Compound  System  Method  Remark  Result
silicon (100)-(2×1) with a single chlorine on each dimer atom  etch step (*Si)2(*SiCl)Si• + C2F6(g) → (*Si)2(*SiCl)SiF + CF3(CF2)(g) (the dangling bond taking F from C2F6), 1.18 nm² cell  HSE06-D3(BJ)//r2SCAN+rVV10 with a CCSD(T) cluster correction  not checked against measurements  energy of adsorption before the reaction step (negative if bound) -0.17 eV; reaction energy at infinite separation of both reactants and products -0.34 eV; reaction energy before product desorption, relative to the separated reactants -0.55 eV; energy to desorb the gaseous product 0.21 eV
α-quartz SiO2(10-10) with 7.6 vicinal silanols per nm²  etch step (*O)3Si(OH) + HCl(g) → (*O)3SiCl + H2O(g) (HCl replacing OH), 1.31 nm² cell  HSE06-D3(BJ)//r2SCAN+rVV10  not checked against measurements  energy change on adsorption of the intact reactant (negative if bound) -0.42 eV; energy of reaction for infinitely separated reactants and products 0.54 eV; energy of the adsorbed products relative to the separated reactants -0.08 eV; E_des of the gaseous product 0.63 eV